According to transition-state theory on r²SCAN+rVV10, the reaction O-Fe(acac)2* + H2O → O-Fe(OH)(acac)* + Hacac (co-reactant's ligand exchange; following O-H* + Fe(acac)3 → O-Fe(acac)2* + Hacac; the grafted Fe is bonded to one O of the surface) on alpha-cristobalite SiO2 (101) surface, single silanol coverage 4.9 /nm² (1.63 nm² cell) (remark: this method missed its lab check on barriers; a higher saddle may lie on the way; a lower path may exist; the products lie above the transition state) has a log10 of the rate constant of crossing the barrier in s⁻¹ (from the adsorbed state, 300 °C) of 5.1 and a log10 of the rate constant of crossing the barrier in s⁻¹ (from the adsorbed state, 400 °C) of 6.2.